Simulation summary

crystal; symmetry; functional; remark; alloy formation enthalpy from the Pnma parent compounds CoB and NiB [meV/atom]
orthorhombic B2CoNi; #26; RPA@r²SCAN; -; 3.245
monoclinic B4Co3Ni; #6; rev-vdW-DF2; doubtful: it includes the strain energy of another functional's geometry; -2.868